{"compound": "CdHgTe2", "space_group": "P4/mmm", "system": "3 + 3 superlattice", "method": "r2SCAN", "DOS within ~0.4 eV of EF [states/eV per atom]": 0.471}